Simulation summary

Compound; System; Method; Remark; Result
cubic In2O3; complex formed by a Zn-for-In substitution and a F-for-O substitution, charge +1, spin 1/2, on the In site with 6 O at a mean 2.19 Å, about C1 symmetry, nucleus: Zn with 5 O at 2.04 to 2.12 Å, part of the defect, 2.06 Å from the atom with the most spin; PBEsol on HSE06 geometries; -; "⁶⁷Zn quadrupolar coupling constant CQ 13.5 MHz; atomic spin population (Voronoi partitioning) 0.060 electrons"
nitrogen substituting for silicon with added hydrogen close to the interface between Si2N2O and Si(001); 3.9 Å on the silicon side of interface no. 1; HISS; "one site in one model; includes a wider rearrangement of the stack; an unsure charge correction; the same calculation in HSE06 missed its lab check"; (+1/0) charge transition level above the Si VBM 1.28 eV
OH-terminated amorphous SiO2 (4.1 OH nm⁻²); "surface O atom (bonded to Si, and to Ge of the adsorbate; 0.3 Å below the adsorbate-free surface's top heavy atom; one of 2 alike) beside the adsorbed product of the step O-H* + O-GeI3* → (O)2GeI2* + HI (earlier: GeI4 binds at O-H and loses I as HI), at a coverage of 0.69/nm²"; HSE06 ΔSCF on r²SCAN+rVV10 geometries; "its lab check passed, but had no case like this; one small patch, and a learned potential made the glass; the surface is metastable, as it has a lower form; the product may have lower forms"; "BE(O 1s) relative to E_vac of the surface prior to adsorption (single-line experimental calibration) 537.86 eV; ΔEB(O 1s) relative to the substrate line -0.31 eV"
bare ZrN(100); ordered monolayer of the phosphonic acid C4H11O3P (R-PO(OH)2 → RPO3H* + ½ H2, R = butyl), 4.77 molecules per nm², 1 per cell; optB88-vdW on rev-vdW-DF2 geometries; "not checked against measurements; noisy by about 0.05 eV"; substrate workfunction (WF) before SAM deposition 2.71 eV
a single Zr adatom at a close-packed step of Ta(110); -; GGA-PBEsol; -; total-energy difference, adatom at the base of the step minus adatom on the terrace -1.261 eV
an α-In2Se3-type monolayer of In2Se2Te (Se-In-Se-In-Te from the bottom); relaxed from a polar start, fourfold metal below and sixfold above; GGA-PBEsol; "not checked against measurements; rough, as the gap is nearly or fully closed"; "valence band edge Ev relative to the vacuum above the top surface -5.288 eV; conduction band minimum relative to the top vacuum level -5.292 eV"
layered hexagonal (held flat) AlN with Zn on 16.7% of the cation sites and Hf on 16.7% of the cation sites; clamped to the wurtzite phase's (0001) plane at +1% biaxial strain, one quasi-random Al32Zn8Hf8N48 cell; r²SCAN+rVV10; not checked against measurements; energy relative to the wurtzite film 254.9 meV per formula unit
cation-codoped polar orthorhombic ZrO2 containing Ba (6.25% of cation sites) and Nb (12.5% of cation sites); 0 GPa, one Zr26Nb4Ba2O64 quasirandom supercell, spatially uniform +P to −P switching, cross-plane oxygen motion through Pbcm; LDA; not checked against measurements; "activation barrier for ferroelectric switching 75.6 meV per formula unit; ΔE(reversed − initial), same dopant site occupancy 1.8 meV per formula unit; ferroelectric polarization Ps along c, half of the total reversal 2P_s 61.9 μC cm⁻²"